## NaNiO6I [P312], neutral oxygen vacancy, 27-atom host supercell
r2SCAN+rVV10 results
calculated widest band gap in the vicinity of the Fermi level: 0.660 eV
calculated highest occupied to lowest unoccupied eigenvalue gap: 0.660 eV

## Ga4Al3N7 [Cm]
DFT (LDA) results
calculated widest band gap in the vicinity of the Fermi level: 2.678 eV
calculated highest occupied to lowest unoccupied eigenvalue gap: 2.678 eV